DFT results

Crystal	Symmetry	Case	Theory	Remark	Result
anatase TiO2 (I41/amd) with Ce/(Ce+Ti) = 3.12% (9.1×10²⁰ cm⁻³)	-	periodic array of neutral dopants, at the undoped r2SCAN lattice, no spin-orbit coupling	TASK on r2SCAN geometries	not checked against measurements	mean energy of the Ce f level in the conduction band (above the valence band edge) 3.45 eV; bottom of the Ce f level in the conduction band (above the valence band edge) 3.16 eV; top of the Ce f level in the conduction band (above the valence band edge) 3.68 eV; filling of the Ce f level in the conduction band 0.0 %; share on Ce of the Ce f level in the conduction band 77 %
HfO2	Pca21	C on O's site, on the O site with 4 Hf neighbours at a mean 2.18 Å, net spin 0 μB at charge +6 and 1 μB at charge +5, in a metastable form at charge +6	r2SCAN	it has rearranged away from the named sites; one charge is never the lowest (negative U); an unsure charge correction; a lower structure may be missing; this method missed its lab check	(5+/6+) level relative to the valence band maximum 1.10 eV; (5+/6+) level's depth below the conduction band minimum 3.84 eV